Relaxed structures from a DFT study of a free-standing (101) film of 8 cation layers cut from polar orthorhombic (Pca21) ZrO2; polar axis c, at +1.5% biaxial strain, with 1 × (OH⁻ added on the positive face and H⁺ added on the negative face) per 38 Å² cell

They can include metastable forms, forms that only their symmetry keeps from distorting, and reference structures, such as a clean host or a free molecule. Many lattices were held, and may come from another functional. Learned potentials proposed many of the starting structures, and made any amorphous part.

A film (2 H, 33 O and 16 Zr atoms), relaxed in r2SCAN+rVV10:
51
Lattice="5.1382 0 0 0 7.4352 0 0 0 28.9" pbc="T T F"
H 4.194 1.49 6.989
O 1.839 6.112 7.335
O 4.488 1.07 7.803
O 2.073 2.344 8.13
O 4.498 3.887 8.348
Zr 1.239 4.443 8.28
Zr 1.284 0.39 8.356
O 0.445 6.18 9.39
Zr 3.744 2.372 9.599
O 2.74 0.167 9.88
O 2.344 4.191 9.962
O 0.355 1.379 10.106
Zr 3.852 5.74 10.289
O 4.754 4.018 10.975
Zr 1.385 0.378 11.642
O 2.797 2.128 11.615
Zr 1.394 3.784 11.946
O 2.395 5.744 11.928
O 4.741 6.767 11.891
O 0.44 2.04 12.731
O 2.369 0.251 13.538
O 0.371 4.745 13.613
Zr 3.783 5.858 13.562
Zr 3.772 1.883 13.669
O 2.762 3.767 13.691
O 4.734 0.122 14.508
Zr 1.353 3.905 15.323
O 4.769 2.794 15.397
O 2.716 5.741 15.361
O 2.371 1.865 15.5
Zr 1.355 7.418 15.524
O 0.332 5.601 16.246
Zr 3.775 2.01 17.084
O 2.409 3.821 17.15
O 0.338 0.853 17.223
Zr 3.744 5.455 17.309
O 2.753 7.367 17.316
O 4.792 3.666 18.068
Zr 1.372 0.037 18.925
O 2.675 1.901 18.947
O 4.758 6.359 19.029
O 2.356 5.444 19.112
Zr 1.301 3.604 19.289
O 0.296 1.701 19.9
O 2.407 0.016 20.744
Zr 3.659 1.647 20.744
Zr 3.802 5.548 20.669
O 0.306 4.487 20.799
O 2.924 3.521 20.993
O 4.599 7.249 21.814
H 0.424 7.239 21.911
